Q: What does LDA give for orthorhombic Co2 Ge1 [Pnma, No. 62] (spin-restricted) (remark: doubtful: it includes the strain energy of another functional's geometry)?
A: The ΔE vs. the FM-initialized calculation is 0.64 meV per Co atom.

Q: What does HSE06 give for LaCoGe [P4/nmm] (spins alternating (001) planes) (remark: doubtful: it includes the strain energy of another functional's geometry)?
A: The ΔE vs. the FM-initialized calculation is -8.55 meV per Co atom.

Q: What does PBEsol+SOC give for cubic Co1 Pt7 [Fm-3m, No. 225] (spins antiparallel between neighbouring (001) planes) (remark: doubtful)?
A: The ΔE vs. the FM-initialized calculation is 41.02 meV per Co atom.

Task: estimate the r2SCAN result for orthorhombic Co4 Hf1 Sc3 [Pmmm, No. 47] (spins antiparallel between neighbouring (010) planes) (remark: doubtful: it includes the strain energy of another functional's geometry).
Answer: ΔE vs. the FM-initialized calculation 118.6 meV per Co atom

Q: What does LDA (VWN) give for tetragonal Au5 Co4 [I4/mmm, No. 139] (spin-restricted) (remark: doubtful: it includes the strain energy of another functional's geometry)?
A: The ΔE vs. the FM-initialized calculation is 305.0 meV per Co atom.

Task: estimate the r2SCAN result for tetragonal Co1 Pt4 [I4/mmm, No. 139] (spin-restricted) (remark: doubtful: it includes the strain energy of another functional's geometry).
Answer: ΔE vs. the FM-initialized calculation 713.3 meV per Co atom

Q: What does WC give for CsCl-type CoSi [Pm-3m] (no spin) (remark: doubtful: it includes the strain energy of another functional's geometry)?
A: The ΔE vs. the FM-initialized calculation is 11.89 meV per Co atom.

Task: estimate the r2SCAN result for cubic ordered Ta0.75Nb0.25Co2Ga [Pm-3m, No. 221] (spins antiparallel between neighbouring (111) planes) (remark: doubtful: it includes the strain energy of another functional's geometry).
Answer: ΔE vs. the FM-initialized calculation 314.8 meV per Co atom

Q: What does OFR2 give for tetragonal Co1 N5 Zr4 [I4/m, No. 87] (spin-restricted) (remark: doubtful: it includes the strain energy of another functional's geometry)?
A: The ΔE vs. the FM-initialized calculation is 894.8 meV per Co atom.

Task: estimate the LDA result for tetragonal Co1 O4 Pt1 [I4_1md, No. 109] (spin-restricted) (remark: doubtful: it includes the strain energy of another functional's geometry).
Answer: ΔE vs. the FM-initialized calculation -51.27 meV per Co atom

Q: What does LDA give for tetragonal C1 Co1 Sc1 [P4_2/mmc, No. 131] (spins antiparallel between neighbouring (110) planes) (remark: doubtful: it includes the strain energy of another functional's geometry)?
A: The ΔE vs. the FM-initialized calculation is 8.32 meV per Co atom.

Q: What does LDA give for monoclinic Al4 Co1 Nb2 [Cm, No. 8] (spin-restricted) (remark: doubtful: it includes the strain energy of another functional's geometry)?
A: The ΔE vs. the FM-initialized calculation is -74.79 meV per Co atom.

Task: estimate the PBEsol result for orthorhombic B2 Co3 Zn2 [Cmmm, No. 65] (spin-restricted).
Answer: ΔE vs. the FM-initialized calculation 2.82 meV per Co atom

Task: estimate the BLYP+U result for beta-CoB4O7 (spin-restricted) (remark: doubtful: it includes the strain energy of another functional's geometry).
Answer: ΔE vs. the FM-initialized calculation 2513 meV per Co atom

Q: What does SOGGA11 give for rhombohedral B2 Co1 Ga1 O6 [R-3, No. 148] (spins antiparallel between neighbouring (10-10) planes) (remark: doubtful: it includes the strain energy of another functional's geometry)?
A: The ΔE vs. the FM-initialized calculation is -799.1 meV per Co atom.

Q: What does mBEEF give for Co6BSiGe [P-6] (no spin) (remark: doubtful: it includes the strain energy of another functional's geometry)?
A: The ΔE vs. the FM-initialized calculation is 176.1 meV per Co atom.

Task: estimate the LDA result for tetragonal Co1 Hf2 In1 [P4/mmm, No. 123] (spin-restricted) (remark: doubtful: it includes the strain energy of another functional's geometry).
Answer: ΔE vs. the FM-initialized calculation -9.99 meV per Co atom

Q: What does HSE06 give for orthorhombic ordered LaCo2Si0.5Ge0.5N [Amm2, No. 38] (spin-restricted) (remark: doubtful: it includes the strain energy of another functional's geometry)?
A: The ΔE vs. the FM-initialized calculation is 503.8 meV per Co atom.

Q: What does rev-vdW-DF2 give for LiCoCl3 [Cmc21] (no spin)?
A: The ΔE vs. the FM-initialized calculation is 999.5 meV per Co atom.

Q: What does LDA give for tetragonal B1 Co2 [I4/mcm, No. 140] (spin-restricted) (remark: doubtful: it includes the strain energy of another functional's geometry)?
A: The ΔE vs. the FM-initialized calculation is 29.23 meV per Co atom.

Q: What does r2SCAN give for monoclinic ordered Rb0.5K0.5Co2Te2 [C2/m, No. 12] (spin-restricted) (remark: doubtful: it includes the strain energy of another functional's geometry)?
A: The ΔE vs. the FM-initialized calculation is 122.7 meV per Co atom.

Q: What does HSE06 give for Co3Ga2SnGe [C2/c] (no spin) (remark: doubtful: it includes the strain energy of another functional's geometry)?
A: The ΔE vs. the FM-initialized calculation is 293.2 meV per Co atom.

Q: What does mBEEF give for Co8Al [I4/mmm] (no spin) (remark: doubtful: it includes the strain energy of another functional's geometry)?
A: The ΔE vs. the FM-initialized calculation is 436.4 meV per Co atom.

Task: estimate the HSE12s result for Co3Si [Pm-3m] (no spin) (remark: doubtful: it includes the strain energy of another functional's geometry).
Answer: ΔE vs. the FM-initialized calculation 1396 meV per Co atom